Calculated properties

| Compound | Symmetry | Method | Bulk modulus [GPa] |
|---|---|---|---|
| Ca2 Te4 Th1 | Cmmm | DFT (r2SCAN) | 27 |